First-principles data

bare a-InGaZnO4 surface, intact adsorbed SiHCl3, coverage 0.86 per nm² by r2SCAN on r2SCAN+rVV10 geometries (remark: one small patch, and a learned potential made the glass; partly dissociated, with a bond stretched by over 18%; at best metastable, as a reacted form is lower) => shift of the vacuum level by the adsorbate (relative to the adsorbate-free surface) 0.02 eV
wurtzite gallium mononitride, Fe incorporated on the Ga sublattice (Fe_Ga), in its lowest form at each charge by DD-r2SCAN (remark: not checked against measurements) => transition level above valence band (0/-1) 3.12 eV, pressure coefficient of the transition level's height above the valence band (0/-1) 13 meV/GPa, pressure coefficient of the transition level's depth below the conduction band (0/-1) 25 meV/GPa [experimental value: GaN (P63mc): defect level below the conduction band 0.58 eV (for Fe, acceptor, Ga site, trap E3, DLTS activation energy)]